Simulation summary

1. gas-phase dissociation Mo(acac)⁺ → Mo + acac⁺ (rearranged), acac: acetylacetonato: ωB97M-V//ωB97X-D3(BJ) (remark: not checked against measurements) dissociation energy D_0 6.11 eV